formula & system & functional & remark & r(O-Zr) at the TS, bond formed [Å] & r(H-F) at the TS, bond formed [Å] & H-O separation at the saddle point (bond broken in the reaction) [Å] & F-Zr separation at the saddle point (bond broken in the reaction) [Å] & minimum possible magnitude of the TS imaginary frequency [cm-1] \\
\hline
β-ZrF4(100) with one added ZrF4 unit & ligand transfer F* + Hhfac → hfac* + HF, which hands hfac to the added Zr atom (originally bonded to 6 F), 1.54 nm² cell & r2SCAN+rVV10 & the saddle may be that of another motion & 1.97 & 0.94 & 2.88 & 2.37 & 173 \\